DFT results

1. YMgNi in Cmcm: DFT (r2SCAN) shear elastic modulus 29 GPa, tensile modulus 75 GPa
2. (112)-oriented Ca2Ga3 surface in #71: DFT (r2SCAN) (remark: on (112), next to Ca) dissociative adsorption barrier of gas-phase H2 (r2SCAN) 0.148 eV, dissociation barrier of adsorbed H2 (r2SCAN) 0.27 eV, ETS for H2 dissociation in r2SCAN 0.15 eV
3. UNi4In in #216: DFT (r2SCAN) V/N 14.3 A^3/atom
4. Cu2ZnGeTe2Se2 in #5: hybrid DFT (HSE06) calculated min. direct gap 0.71 eV, calculated electronic band gap Eg with SOC included 0.57 eV